TaTiAl₁₀ [R3̄], -0.5% biaxial strain in the (11-20) plane by EAM (force field) (remark: doubtful: it relaxed to a cell whose proportions differ from the given one's by over 8%) -> average volume per atom 16.9 Å3/atom
Ti₂I₅Br [Amm2], +3% biaxial strain in the (001) plane, other dimensions held by PBEsol+DMFT -> maximum dynamically screened moment of a d shell in the paramagnetic state 0.792 Bohr magnetons, largest instantaneous d-shell magnetic moment 1.562 Bohr magnetons, quasiparticle mass renormalisation 2.001
NiAs-type NbS [P6₃/mmc], -3% uniaxial strain along [1-100] by GW (G₀W₀@PBEsol) -> D(E) averaged from about 0.2 eV below to about 0.2 eV above E_F 0.658 states/eV per atom, ⟨v_F⟩ 5.649 10⁵ m/s
La3Tl [Pm-3m] by r²SCAN -> theoretical band gap 0.00 eV; vs measured: band gap = 0 eV (L1_2, AuCu3 type, a metal, no gap)
Li₂Ga₂SiS₆ [Cc] by r²SCANh -> theoretical band gap 3.67 eV
Mg₂LaNbO₆ [C2/m] by r²SCAN -> electron effective mass m* 0.74 m_0
L11 PtCu [R-3m] by PBEsol -> average volume per atom 13.4 Å3/atom
VCu₂Ge [I4/mmm] by r²SCAN (remark: doubtful: it includes the strain energy of another functional's geometry) -> formation enthalpy 0.09 eV/atom
LaInS₂ [R3̄m], +1.5% biaxial strain in the (0001) plane by GW (G₀W₀@PBEsol) -> theoretical band gap 2.19 eV
MnFe₅CoGe [P2/m], +1% biaxial strain in the (100) plane by PBEsol -> average volume per atom 11.3 Å3/atom
TiRh6Al5 [Cmmm] by r²SCAN -> D(E) averaged from about 0.4 eV below to about 0.4 eV above E_F 0.453 states/eV per atom
Sn₂Si₂CGe₃ [Cmm2] by vdW-DF-C09 -> D(E) averaged from about 0.2 eV below to about 0.2 eV above E_F 0.139 states/eV per atom
SrLi₆Zn₄ [P6̄m2] by vdW-DF-C09 -> D(E) averaged from about 0.4 eV below to about 0.4 eV above E_F 0.482 states/eV per atom
Ni2ZnSi2 [C2/m] by revTPSS (remark: doubtful: it includes the strain energy of another functional's geometry) -> formation enthalpy -0.28 eV/atom
Au₄In₃Sn₃ [P2/c] by r²SCAN -> formation enthalpy -0.12 eV/atom
YSc4GaN6 [P2/m] by PBEsol -> average volume per atom 11.5 Å3/atom
CoNi3Se4 [P-43m], -1% biaxial strain in the (110) plane by r²SCAN -> D(E) averaged from about 0.2 eV below to about 0.2 eV above E_F 0.616 states/eV per atom, spin polarisation near the Fermi level 48.82 %, maximum atom-resolved spin moment 1.657 Bohr magnetons, μ_orb of the most magnetic element 0.064 Bohr magnetons, total energy per atom referenced to zero strain 1.028 meV atom⁻¹, direction-averaged in-plane stress σ_ip (positive for tension) -0.887 GPa
CsRbBr₂F₄ [R3̄m] by LDA (remark: doubtful: it relaxed to a cell whose proportions differ from the given one's by over 8%) -> formation enthalpy -2.30 eV/atom
Pb₂CoVO₆ [Fm3̄m], on the lattice of Pb2CoNbO6 by WC -> D(E) averaged from about 0.2 eV below to about 0.2 eV above E_F 0.511 states/eV per atom, spin polarisation near the Fermi level -46.07 %, maximum atom-resolved spin moment 2.614 Bohr magnetons
Mg₂HgZnSe₄ [R3m], on the lattice of Mg2HgZnS4 by HSE06 -> theoretical minimum direct band gap 1.938 eV
SrNiO₃ [P6₃mc], -2.25% biaxial strain in the (11-20) plane by r²SCAN (remark: doubtful) -> harmonic mean of the directional hole effective masses 4.029 m_0
Ti₅MnRh₄ [P4/mmm] by PET-OMat-S (machine-learned potential) -> formation enthalpy -0.69 eV/atom
CoNi₄Cu₃ [Cmmm] by HISS -> D(E) averaged from about 0.2 eV below to about 0.2 eV above E_F 0.265 states/eV per atom, spin polarisation near the Fermi level 0.89 %, maximum atom-resolved spin moment 2.002 Bohr magnetons
CaPt₂GaPb [P4/nmm] by SOGGA -> D(E) averaged from about 0.2 eV below to about 0.2 eV above E_F 0.469 states/eV per atom